First-principles data

DFT-r2SCAN gives a neutral vacancy on the Hf sublattice in Hf3Zr3NiBi2 (space group P31m) (27-atom supercell, referenced to the pure elements) a formation enthalpy of 2.8 eV.